Simulation summary

[rev-vdW-DF2//r2SCAN+rVV10] GaMe3 adsorbed on fluorinated β-Ga2O3(010), with 2.9 terminal F and 8.7 bridging F per nm², coverage 0.73 per nm², reacted: split into GaC2H6 (on F) and CH3 (on Ga), 1 Ga-C bond opened (remark: not checked against measurements; the surface is metastable, as it has a lower form; other products may be lower): ΔE_ads, reactive, from the gas phase (exothermic < 0) = -2.47 eV
[PBEsol + Kubo-Greenwood] titanium(IV) carbide (Fm-3m, cubic), random substitution of carbon by oxygen, 2.9 defects per 100 lattice sites, i.e. 6% of the C sublattice, static lattice, directionally averaged (remark: not checked against measurements; over 15% unsure, as the sampled cells differ; the extrapolation to zero broadening is over 20% unsure; may be somewhat high, as the method gives the perfect crystal a resistivity too): residual electrical resistivity = 39.5 μΩ cm, specific residual resistivity of the defects ρ_0/c = 14 μΩ cm per % of sites
[B3LYP-D4/C-PCM with no outer waters] [TiO(C2H3O2)(H2O)4]+ in water, distorted pentagonal bipyramidal, singlet, ligand bound by 2 carboxyl O; ligand, in any protonation state: acetate: length of the bond between Ti and the carboxyl O of the ligand = 2.138 Å, Ti–O(oxo) bond distance = 1.632 Å, shortest Ti–OH2 bond length = 2.158 Å, longest Ti–O(aqua) distance = 2.308 Å
[RPBE//r2SCAN+rVV10] clean 2×1 Si(001) with all top-layer sites occupied by germanium, reaction As (adatom) + Ge (top layer) → As (top layer) + Ge (adatom) (an adatom's exchange into the top layer), slab model with a 2.36 nm² lateral cell (remark: not checked against measurements): activation barrier = 0.64 eV, reverse activation energy = 0.97 eV
[r2SCAN on HSE06 geometries] zinc blende Si0.5Ge0.5 (F-43m, cubic), vacancy–F defect pair (V_Ge–F_i), an ordered alloy, charge -2, spin 1/2, about Cs symmetry, nucleus: Si with 4 Ge at 2.41 to 2.45 Å, 2.45 Å from the atom with the most spin, mean of 2 alike (remark: the isotropic part lacks core polarization): Fermi-contact hyperfine coupling a for silicon-29 = -45.5 MHz, axial component b of the ²⁹Si hyperfine tensor (A∥ = a + 2b) = -5.89 MHz
[ωB97M-V with measured sublimation enthalpies] reaction Ir(C2H4)2Cp(g) + 5/2 CH3CH(CH3)OH(g) → Ir(s) + 5/2 CH3C(CH3)O(g) + 9/2 C2H4(g) (remark: this method missed its lab check): change in enthalpy on reaction, ΔH, at 298 K = 1.53 eV
[B2GP-PLYP-D3(BJ)//ωB97X-D3(BJ)] the gas-phase dissociative electron attachment e⁻ + SnMe2I → SnMeI⁻ + CH3 (remark: not checked against measurements): thermochemical threshold at 0 K = -0.03 eV
[r2SCAN with semicore states] amorphous In-Ga-Zn-O (In:Ga:Zn = 1:2:1), O atom (bonded to 1 In, 1 Ga and 1 Zn at 1.92 to 2.05 Å), no defects, quench #3 (remark: such values missed their lab check; a learned potential made the glass): nuclear quadrupole coupling constant C_Q of ¹⁷O = 4.05 MHz
[HISS] dangling bond on an N atom bonded to two Si, near the Si3N4–Si(001) interface, 3.3 Å into the amorphous Si3N4 from interface 1, total charge 0, reaction: N-H + H′2 → N-H′ + HH′ (remark: one path at one site in one model; not checked against measurements): activation energy of the forward reaction = 3.23 eV, reverse activation energy = 3.49 eV, energy of reaction (final minus initial state) = -0.26 eV
[r2SCAN+rVV10] hydroxylated m-HfO2(-111) surface (OH coverage: 2.3 nm⁻² terminal, 2.3 nm⁻² bridging), band of the antisymmetric Mo-C stretch of C bonded to Mo and O (mixed with the skeletal bend at Hf bonded to seven O; the higher in wavenumber of 2 such; 2 modes per cell) at the reacting site after the step Mo(CO)6 → Mo(CO)5* + CO, computational cell 1.3 nm² in area (remark: such values missed their lab check in r2SCAN+rVV10; the product may have lower forms): intensity-weighted centroid of the harmonic frequencies = 451 cm⁻¹, harmonic vibrational frequency upon H-to-D isotopic substitution = 452 cm⁻¹
[r2SCAN molecular dynamics] trisilicon tetranitride, struck Si lattice atom, β-Si3N4 type, PKA coordinated by 4 N, 182-atom supercell, 0 K, recoil direction about 3° from [-1010] and 55° from the direction to a bonded neighbor, impact parameter 0.9 Å with the N atom 3.2 Å ahead, PKA energy 74 eV, single trajectory: potential energy relative to the perfect crystal at 413.92 fs = 26.82 eV
[ωB97X-D3(BJ)] gaseous YI2(OH), name: hydroxodiiodoyttrium: Hirshfeld charge on Y = 0.78 e, Hirshfeld charge q(I) per atom = -0.26 e, OH group charge (Hirshfeld) = -0.27 e
[DFT-r2SCAN] amorphous In-Ga-Zn-O (In:Ga:Zn = 1:1:4), H atom (neighbours Zn at 1.64 Å (which has 3 O), Zn at 1.73 Å (3 O); nearest O at 2.80 and 2.86 Å) at an O vacancy holding one H (charge +1; as H on metal; the missing O was bonded to 4 Zn; nearest metals Zn at 2.1 Å, Zn at 2.3 Å, Zn at 2.4 Å, Zn at 2.6 Å and Zn at 3.3 Å) (remark: such values missed their lab check, which had only other elements; a learned potential made the glass; includes a lasting rearrangement of the glass): NQCC C_Q for ²H = 0.056 MHz, η (EFG) = 0.49
[PBEsol ΔSCF on r2SCAN+rVV10 geometries] pristine W(110), C atom (in CO; bonded to O, and to 4 W of the surface) of reacted CO2 (split into CO (on W) and O (on W)), areal coverage of 0.88 per square nanometer (remark: its lab check passed, but had no case like this; other products may be lower): BE(C 1s) relative to the Fermi edge with single-line experimental calibration = 284.92 eV
[DFT-HSE06] 4H-carborundum, vanadium replacing Si, lattice site of multiplicity 2 and Wyckoff letter a, bonded to 4 C, bond lengths averaging 1.88 Å (remark: this method missed its lab check on levels): ZPL (h⁺ capture at q = -1) = 1.95 eV, E_rel (h⁺ capture at q = -1) = 0.39 eV, ⟨ħω⟩ (h⁺ capture, initial q = -1) = 92 meV, lower bound to the Huang-Rhys S factor for hole capture at a centre in charge state -1 = 4.3, classical barrier ΔE_b for non-radiative hole capture in the -1 charge state = 1.52 eV, luminescence band maximum for radiative capture of a hole by the defect with charge -1 = 1.55 eV
[r2SCAN+rVV10//rev-vdW-DF2] Co(CH3CH(CH3)NCHCNCH(CH3)CH3) adsorbed on Co/Si-terminated CoSi(100) precovered with 12.8 Si per nm², slab area 1.56 × 10⁻¹⁴ cm² per cell (remark: the same calculation in rev-vdW-DF2 missed its lab check on clean surfaces; the slab's lower magnetic state isn't used): ΔE_f [Co(s), CH4(g), NH3(g), H2(g) reference] = 7.15 eV